Computed values

compound & case & theory & distance between Hf and S [Å] \\
\hline
gaseous HfS⁻ & doublet, anion of: hafnium monosulfide & ωB97X-D3(BJ) & 2.257 \\